Computed values

Al₂K₂Se₃Te (space group C2, #5) by SevenNet-0+D3(BJ) (machine-learned potential) -> volume 29 Å³/atom